crystal	space group	system	method	remark	result
Ba2Bi2LiAgS2Se4	Amm2	-	DFT (r2SCAN)	-	formation energy per atom -1.23 eV per atom
SnPt₃SSe₇	P3m1, trigonal	neutral vacancy on the Pt sublattice (site 3 of 3), 48-atom cell, from the pure elements	DFT (LDA)	doubtful: it includes the strain energy of another functional's geometry	E_form 3.08 eV
La2BiTe	I41/amd	-	optPBE-vdW	-	lowest ω_opt(Γ) (< 0 if imaginary) 44.37 1/cm
Mg₂Pt₃Si	R3̄m, rhombohedral	Cu at the Mg position, 1 in 8	DFT (r2SCAN)	-	a-axis length 5.425 Å; c-axis lattice parameter 11.21 Å; doped-site bond distance d_avg, averaged over the 16 nearest neighbours 3.027 Å; per-atom volume change ΔV/V0 -0.900 %
Fe₂CoPt₂Ni	P4mm, tetragonal	-	DFT-PBEsol	-	second-order elastic constant C13 173.9 GPa; second-order elastic constant C33 313.4 GPa; second-order elastic constant C44 135.2 GPa; largest atomic spin magnetic moment 2.853 μ_B; isotropic Poisson ratio (VRH) 0.294; longitudinal wave speed cL in a polycrystal 5.242 km s⁻¹
MgMn2SnO6	R3	S substituting for O (site 1 of 2), 1 in 24	hybrid DFT (HSE06)	-	a-axis length 5.199 Å; c-axis lattice parameter 14.16 Å; doped-site bond distance d_avg, averaged over the 4 nearest neighbours 2.316 Å; per-atom volume change ΔV/V0 2.904 %
TaSn₂S₄Se₂	Cm, monoclinic	-	rVV10	without LO-TO splitting	highest optical phonon frequency at Γ 314 1/cm
YNbN₂	P6₃/mmc, hexagonal	(112̄0) slab, 4.7 Å film	DFT (r2SCAN)	-	avg. NN distance rNN 2.049 Å; film thickness (nucleus to nucleus) 3.529 Å; minimum interatomic distance 1.912 Å
Pb₂Sn₂SeTe₃	C2/m, monoclinic	(100) slab, 7.3 Å film	r2SCAN+rVV10+SOC	doubtful: it includes the strain energy of another functional's geometry	surface energy 0.65 J m⁻²
SrNiGe2	Cmcm	-	N12	-	density of states within about 0.2 eV of the Fermi energy 0.519 states/eV per atom
GaAlAsSb	Pmm2	(100) surface, 14.6 Å film	DFT (r2SCAN)	-	calculated energy band gap 0.76 eV
La₃Zn₂	I4/mmm, tetragonal	Hf at the La position (13-fold site), 1 in 15	hybrid DFT (HSE06)	-	density of states within about 0.4 eV of the Fermi energy 0.750 states/eV per atom
Sc₄IrPd₃	P4/mmm, tetragonal	Li at the Pd position (14-fold site), 1 in 12	DFT (r2SCAN)	-	substitutional energy 1.81 eV
MnCu₂TeO₆	R3, rhombohedral	neutral Mn-on-Cu antisite defect (6-fold site), 40-atom cell	hybrid DFT (HSE06)	doubtful	calculated energy separation between the highest filled and lowest empty states 0.000 eV; net spin magnetic moment per cell 10 μ_B; largest atomic spin magnetic moment 3.312 μ_B
HfZr₂TiO₈	Imm2, orthorhombic	(010) slab, 10.1 Å film	DFT (r2SCAN)	doubtful: a label or description may not fit the structure that was computed	calculated lowest direct bandgap 2.673 eV
Na₃Ca₂BiO₆	Fddd, orthorhombic	-	hybrid DFT (HSE06)	-	calculated energy band gap 3.44 eV
ZrSnS₄	Pmn2₁, orthorhombic	-	hybrid DFT (HSE06)	-	calculated energy band gap 0.94 eV
WTi₃O₈	C2/m, monoclinic	neutral vacancy on the O sublattice (site 1 of 3), 36-atom cell	DFT (r2SCAN)	-	average outward displacement of the defect's nearest neighbors -0.115 Å; largest atomic shift in the host crystal 0.286 Å
MnFeGe	P6̄2m, hexagonal	-	PBEsol+DMFT	-	largest lasting magnetic moment of any d shell in the paramagnetic regime 2.951 μ_B; maximum equal-time d-shell moment 3.234 μ_B
RbCaBrI₂	P2₁/m, monoclinic	-	GAM	-	directional harmonic mean hole mass ⟨1/mh*⟩⁻¹ 1.830 m0
MoAl	Fd3̄m, cubic	(110) slab, 4.4 Å film	hybrid DFT (HSE06)	-	density of states within about 0.2 eV of the Fermi energy 0.809 states/eV per atom
LaLuW₃O₁₂	Cc, monoclinic	-	DFT-PBEsol	-	formation energy per atom -2.67 eV per atom
TaCo₂P₂	P3̄m1, trigonal	Cl at the P position, 1 in 12	DFT (r2SCAN)	-	density of states within about 0.4 eV of the Fermi energy 0.569 states/eV per atom
LiFeSn₂O₆	C2/c, monoclinic	(001) slab, 11.0 Å film	DFT (r2SCAN)	not the ground state	total magnetic moment per atom 0.50 μ_B/atom
SrMgGaGe₂	I4̄m2, tetragonal	(100) slab, 8.6 Å film	DFT (r2SCAN)	doubtful: it includes the strain energy of another functional's geometry	surface energy 0.81 J m⁻²
ScBiSb₂Se₆	-	neutral vacancy on the Sb sublattice (3-fold site) in a sheet, 20-atom cell	DFT (LDA)	doubtful	vacuum work function 6.04 eV
Mg₃Cd₃S₂Se₄	P3m1, trigonal	Cl at the S position (next to 4 Mg), 1 in 8	hybrid DFT (HSE06)	doubtful: it includes the strain energy of another functional's geometry	substitutional energy 1.32 eV
CuCdHgGaSe4	C2	-	DFT-PBEsol	-	cell volume per atom 24.9 Å3/atom
Pb3S2Se	C2/c	-	DFT-PBEsol	-	bulk elastic modulus 57 GPa
SrPtZn	Pnma, orthorhombic	Cd at the Zn position, 25% Cd	DFT (r2SCAN)	-	density of states within about 0.4 eV of the Fermi energy 0.333 states/eV per atom
BiTeSe4	P-1	sheet, 3 layers	rVV10	-	avg. NN distance rNN 2.878 Å; geometric thickness (center to center of the outermost atoms) 15.58 Å; mean layer spacing 6.056 Å
SrCa₂PbTe₄	P2/m, monoclinic	-	HSE12s	-	calculated largest Eg near the Fermi energy 2.642 eV; calculated energy separation between the highest filled and lowest empty states 2.642 eV